First-principles data

PBEsol gives Rh3Zn2In in P4/mmm a ρλ figure of merit for basal-plane transport of 9.776 10⁻¹⁶ Ω m², a c-axis resistivity scaling figure of merit (ρ0λ) of 13.60 10⁻¹⁶ Ω m², a Voigt-Reuss-Hill Poisson ratio ν_VRH of 0.309, a vL (polycrystal) of 5.287 km/s, a speed of sound (shear waves, polycrystal) of 2.778 km/s and a θD from the mean sound velocity of 382.4 K.